{"compound": "manganese(III) fluoride (MnF3)", "space_group": "Fmmm", "method": "r2SCAN+U", "heat of formation [eV per atom]": -2.64, "experiment": "MnF3 (C2/c): formation enthalpy = -2.775 eV/atom (298.15 K)"}
{"compound": "ZnNa2GeS4", "space_group": "Pc", "method": "r2SCAN+rVV10", "heat of formation [eV per atom]": -0.97}
{"compound": "TlAg3Se2", "space_group": "P-3m1", "method": "PBE", "heat of formation [eV per atom]": -0.16, "experiment": "TlAg3Se2 (phase not stated): formation enthalpy = -113.5 kJ/mol (298 K, EMF)"}
{"compound": "CPNCl2", "space_group": "P2_1", "method": "r2SCAN+D4", "heat of formation [eV per atom]": -0.13}
{"compound": "SnPd", "space_group": "P6_3/mmc", "method": "r2SCAN", "heat of formation [eV per atom]": -0.49}
{"compound": "Ni12GeSi6", "space_group": "R-3m", "method": "PBE", "heat of formation [eV per atom]": -0.32}
{"compound": "Cd2EuP2", "space_group": "P-3m1", "method": "r2SCAN", "heat of formation [eV per atom]": -0.76}
{"compound": "ZrI2Br", "space_group": "C2/m", "method": "HSE06", "heat of formation [eV per atom]": -1.24}
{"compound": "FeRbOF2", "space_group": "Cm", "method": "r2SCAN+U", "heat of formation [eV per atom]": -2.43}
{"compound": "Re3Ta2O15", "space_group": "R-3m", "method": "PBE", "heat of formation [eV per atom]": -2.02}
{"compound": "Ni5Li2H7", "space_group": "C2/m", "method": "r2SCAN", "heat of formation [eV per atom]": -0.16}
{"compound": "Mg3BO3I3", "space_group": "P-1", "method": "PBE", "heat of formation [eV per atom]": -1.89}
{"compound": "MgLu2BaO5", "space_group": "Immm", "method": "r2SCAN", "heat of formation [eV per atom]": -3.41}
{"compound": "SrCs3F5", "space_group": "Amm2", "method": "r2SCAN", "heat of formation [eV per atom]": -3.29}
{"compound": "Ni2LiH3", "space_group": "P-3m1", "method": "r2SCAN", "heat of formation [eV per atom]": -0.15}
{"compound": "MnFeGaS4", "space_group": "I-4", "method": "r2SCAN", "heat of formation [eV per atom]": -0.79}
{"compound": "B2 BeTi", "system": "spin-paired calculation", "method": "r2SCAN", "heat of formation [eV per atom]": -0.16}
{"compound": "PtCeSi", "space_group": "P-6m2", "method": "PBE", "heat of formation [eV per atom]": -1.09}
{"compound": "Ba4In2Ti2O11", "space_group": "Amm2", "method": "HSE06", "heat of formation [eV per atom]": -2.67}
{"compound": "CsAu2TaS4", "space_group": "P2", "method": "r2SCAN", "heat of formation [eV per atom]": -0.82}
{"compound": "NiAg2O2", "space_group": "R-3m", "method": "PBEsol", "heat of formation [eV per atom]": -0.45}
{"compound": "IrTaTe4", "space_group": "C2/m", "method": "r2SCAN+rVV10", "heat of formation [eV per atom]": -0.42}
{"compound": "K2SiTe3", "space_group": "Cmc2_1", "method": "r2SCAN", "heat of formation [eV per atom]": -0.73}
{"compound": "RuO(PO4)", "space_group": "P4/n", "method": "r2SCAN", "heat of formation [eV per atom]": -1.64}